Relaxed structures from a DFT study of a Ti vacancy in a stack of monoclinic HfO2(010) between TiN(001) electrodes with 7.5 more O per nm²

They can include metastable forms and reference structures, such as a clean host or a free molecule. Learned potentials proposed many of the starting structures, and made any amorphous part.

A periodic cell (Hf56N60O128Ti59), relaxed in r2SCAN:
303
Lattice="10.59 0 0 3.6134 10.0883 0 0.1705 -0.6816 30.7804" pbc="T T T"
Ti 1.596 4.213 0.029
Ti 12.776 8.493 0.046
Ti 3.901 5.985 0.064
Ti 3.292 1.688 0.166
N 10.113 4.817 0.221
N 8.309 7.232 0.166
N 9.539 0.391 0.335
N 1.236 2.178 0.325
N 7.603 3.072 0.336
N 3.597 3.846 0.309
N 5.963 5.436 0.262
N 12.461 6.363 0.275
N 4.268 7.964 0.344
N 10.717 8.884 0.262
N 6.625 9.7 0.35
N 5.318 1.418 0.362
Ti 10.045 4.701 2.129
Ti 8.328 7.227 2.092
N 0.94 0.032 2.227
Ti 7.715 2.987 2.244
Ti 9.518 0.455 2.337
N 7.397 0.903 2.276
Ti 5.332 1.315 2.332
Ti 1.187 2.086 2.345
N 12.108 4.277 2.29
N 8.037 5.132 2.297
Ti 5.985 5.52 2.277
N 3.918 5.932 2.313
Ti 12.452 6.402 2.314
N 12.768 8.467 2.319
Ti 10.69 8.913 2.262
N 3.266 1.72 2.353
N 9.748 2.607 2.392
N 5.644 3.424 2.398
Ti 3.603 3.822 2.365
N 10.371 6.798 2.388
N 6.314 7.596 2.395
Ti 4.265 8.099 2.385
N 8.662 9.284 2.367
Ti 6.556 9.695 2.361
N 1.207 2.259 4.447
Ti 12.074 4.333 4.435
Ti 12.808 8.506 4.446
N 9.385 0.528 4.456
Ti 7.358 0.908 4.471
N 5.322 1.308 4.484
Ti 3.21 1.684 4.453
Ti 9.78 2.537 4.452
N 7.705 3.008 4.484
Ti 5.672 3.413 4.489
N 3.576 3.825 4.465
N 10.073 4.702 4.452
Ti 8.056 5.11 4.487
N 5.985 5.507 4.472
Ti 3.911 5.896 4.467
N 12.443 6.387 4.465
Ti 10.379 6.804 4.451
N 8.35 7.198 4.489
Ti 6.29 7.66 4.498
N 4.247 7.953 4.471
N 10.727 8.883 4.457
Ti 8.698 9.251 4.486
N 6.665 9.675 4.48
N 12.102 4.29 6.542
N 8.052 5.095 6.549
Ti 4.219 8.103 6.532
N 8.672 9.28 6.544
Ti 9.509 0.442 6.555
Ti 5.296 1.297 6.649
N 3.252 1.744 6.575
Ti 1.201 2.143 6.581
N 9.755 2.604 6.572
N 5.648 3.423 6.61
Ti 3.531 3.827 6.571
Ti 5.978 5.512 6.629
N 3.913 5.948 6.626
Ti 12.448 6.393 6.643
N 10.387 6.762 6.64
N 12.776 8.462 6.552
Ti 6.555 9.749 6.587
N 0.93 0.061 6.654
N 7.392 0.896 6.675
Ti 7.755 2.972 6.673
N 6.306 7.611 6.653
Ti 10.727 8.9 6.702
Ti 10.095 4.67 6.833
Ti 8.377 7.192 6.807
N 9.487 0.394 8.585
N 5.188 1.44 8.594
N 1.219 2.198 8.584
N 3.538 3.916 8.591
N 4.224 8.046 8.637
N 10.84 8.805 8.599
N 6.589 9.723 8.619
N 7.69 3.003 8.675
N 5.964 5.515 8.663
N 12.453 6.412 8.692
N 8.309 7.065 8.717
Ti 0.89 0.081 8.807
N 10.115 4.67 8.773
Ti 5.647 3.404 8.891
Ti 3.919 5.926 8.88
Ti 6.223 7.681 8.905
Ti 7.507 0.827 9.011
Ti 3.151 1.936 9.169
Ti 10.382 6.872 9.286
Ti 12.81 8.384 9.251
Ti 9.695 2.602 9.494
Ti 12.141 4.152 9.462
Ti 7.994 5.093 9.583
Ti 8.331 9.825 9.685
O 6.444 0.332 10.466
O 1.1 0.41 10.553
O 8.651 1.295 10.607
O 2.73 3.039 10.671
O 5.572 3.302 10.669
O 3.762 0.837 10.781
O 10.898 3.093 10.812
O 3.936 5.871 10.813
O 11.323 7.815 10.8
O 6.054 7.935 10.811
O 9.334 6.177 10.859
O 8.618 3.737 10.971
O 11.974 5.3 11
O 13.652 8.417 11.004
O 6.906 5.528 11.064
O 8.548 8.595 11.105
Hf 4.815 9.112 11.938
Hf 10.273 4.716 11.975
Hf 5.164 4.765 11.986
Hf 10.264 9.153 12.039
Hf 12.866 6.813 12.124
Hf 7.588 7.065 12.198
Hf 2.977 1.937 12.37
Hf 8.312 2.11 12.388
O 6.801 0.856 13.021
O 1.482 0.755 13.079
O 4.427 3.254 13.262
O 11.369 5.883 13.308
O 6.097 5.972 13.313
O 9.739 3.29 13.422
O 3.478 5.674 13.425
O 3.676 8.217 13.447
O 6.356 8.425 13.39
O 11.671 8.351 13.388
O 1.831 3.227 13.512
O 7.07 3.345 13.477
O 8.743 5.734 13.456
O 9.03 8.277 13.495
O 9.388 0.822 13.617
O 4.118 0.805 13.675
Hf 11.022 1.932 14.429
Hf 5.709 1.96 14.406
Hf 4.922 7 14.555
Hf 10.239 6.967 14.55
Hf 3.063 4.194 14.878
Hf 8.356 4.223 14.909
Hf 7.596 9.266 14.897
Hf 12.887 9.255 14.867
O 0.376 0.223 15.583
O 5.693 0.246 15.579
O 4.718 5.297 15.662
O 10 5.304 15.698
O 4.294 2.826 15.944
O 1.643 2.825 15.997
O 6.944 2.842 15.971
O 9.59 2.828 15.988
O 3.488 7.874 16.042
O 6.148 7.904 15.963
O 11.452 7.903 15.957
O 8.788 7.879 16.054
O 8.325 0.251 16.333
O 7.387 5.346 16.281
O 12.687 5.329 16.257
O 3.028 0.251 16.353
Hf 5.733 4.223 17.047
Hf 11.027 4.209 17.058
Hf 4.915 9.28 17.065
Hf 10.216 9.282 17.053
Hf 3.041 1.964 17.478
Hf 8.339 1.958 17.479
Hf 7.513 7.011 17.507
Hf 12.804 6.998 17.497
O 1.325 0.908 18.169
O 6.62 0.906 18.169
O 5.805 5.937 18.2
O 11.107 5.932 18.2
O 4.47 3.342 18.504
O 9.765 3.341 18.524
O 1.826 3.355 18.612
O 7.121 3.356 18.604
O 3.651 8.392 18.553
O 6.299 8.397 18.601
O 8.949 8.4 18.555
O 11.597 8.391 18.598
O 3.16 5.93 18.934
O 8.454 5.934 18.937
O 3.965 0.906 18.968
O 9.263 0.896 18.962
Hf 5.692 1.963 19.643
Hf 10.984 1.958 19.647
Hf 4.869 7.006 19.647
Hf 10.166 7.008 19.646
Hf 3.099 4.221 20.081
Hf 8.392 4.221 20.082
Hf 7.574 9.27 20.08
Hf 12.865 9.265 20.085
O 0.388 0.233 20.76
O 5.681 0.243 20.764
O 4.809 5.297 20.792
O 10.104 5.294 20.788
O 1.669 2.83 21.126
O 6.96 2.838 21.127
O 6.141 7.873 21.116
O 11.437 7.872 21.121
O 4.317 2.836 21.174
O 9.609 2.827 21.17
O 3.498 7.885 21.222
O 8.793 7.887 21.202
O 7.45 5.298 21.526
O 12.753 5.291 21.525
O 3.031 0.231 21.559
O 8.321 0.235 21.555
Hf 5.755 4.231 22.231
Hf 11.045 4.216 22.22
Hf 4.926 9.263 22.25
Hf 10.218 9.269 22.249
Hf 3.054 1.946 22.664
Hf 8.342 1.946 22.673
Hf 7.53 7.022 22.671
Hf 12.826 7.002 22.68
O 1.328 0.887 23.375
O 6.618 0.888 23.397
O 11.17 5.882 23.444
O 5.872 5.9 23.471
O 9.77 3.349 23.669
O 4.483 3.351 23.686
O 6.323 8.403 23.734
O 8.966 8.402 23.739
O 1.821 3.324 23.761
O 7.108 3.326 23.766
O 3.673 8.402 23.781
O 11.614 8.386 23.751
O 8.558 5.924 24.027
O 9.257 0.892 24.139
O 3.252 5.929 24.064
O 3.972 0.918 24.154
Hf 10.964 1.962 24.829
Hf 10.2 7.006 24.816
Hf 5.671 1.972 24.863
Hf 4.905 7.037 24.852
Hf 3.048 4.224 25.172
Hf 8.318 4.264 25.174
Hf 7.526 9.297 25.311
Hf 12.847 9.268 25.316
O 5.542 0.322 26.123
O 10.815 0.341 26.06
O 9.535 2.955 26.221
O 11.482 7.887 26.244
O 6.125 8.008 26.222
O 1.618 2.802 26.333
O 6.893 2.882 26.333
O 4.296 3.011 26.282
O 9.818 5.494 26.27
O 4.494 5.554 26.301
O 8.816 7.937 26.303
O 12.463 5.258 26.406
O 7.194 5.35 26.422
O 3.535 7.973 26.461
O 8.13 0.289 26.68
O 2.864 0.379 26.672
Hf 10.244 9.119 27.333
Hf 4.97 9.294 27.375
Hf 10.978 4.16 27.523
Hf 5.701 4.426 27.613
Hf 8.307 2.075 27.669
Hf 2.818 6.452 27.737
Hf 3.17 2.111 27.792
Hf 8.296 6.508 27.758
O 10.021 2.631 28.611
O 4.932 2.808 28.718
O 11.667 5.692 28.661
O 6.602 5.928 28.742
O 9.956 7.484 28.749
O 1.93 3.287 28.914
O 7.256 3.402 28.925
O 9.241 5.045 28.869
O 4.052 5.345 28.904
O 7.681 8.145 28.907
O 0.614 0.322 28.972
O 13.004 7.917 29.046
O 6.326 -0.168 29.128
O 5.24 8.207 29.071
O 3.321 0.749 29.194
O 8.527 0.788 29.215
Ti 10.209 1.419 30.06
Ti 10.58 6.138 30.137
Ti 6.414 7.141 30.243
Ti 8.886 8.622 30.242
Ti 8.195 4.336 30.435
Ti 5.772 2.805 30.464
Ti 4.787 9.328 30.617
Ti 7.512 0.271 30.691
